Crystal  Theory  Energy offset of the lowest satellite valley (X or L) [eV]
GaSb system at a strain level of +2 percent  HSE with spin-orbit coupling, exact exchange interpolated by composition  0.283
In4AsP2Sb system at a strain level of −1.3 percent  HSE with spin-orbit coupling, exact exchange interpolated by composition  0.836
AlIn3Sb4 system at a strain level of −2 percent  HSE with spin-orbit coupling, exact exchange interpolated by composition  0.248